Simulation summary

Q: What does BEEF-vdW give for a tantalum dopant on a tungsten site (Ta_W) (site 1 of 2) in tetragonal MgW₄Ir₅ in P4/mmm, tetragonal (site fraction 1/16) (remark: doubtful)?
A: The density of states within about 0.4 eV of the Fermi level is 0.597 states/eV per atom.

Q: What does r2SCAN give for orthorhombic La₂STe₂ (0 1 0) in Cmc2₁, orthorhombic (film 8.8 angstroms in thickness)?
A: The ionization potential is 4.23 eV.